Computed values

compound, symmetry, case, theory, valence band maximum below the vacuum level [eV]
Pb6O4(BO3)(NO3), Pmmn, "(001) surface, ending in 2 O over N, from the bulk band edges", r2SCAN+rVV10, 5.81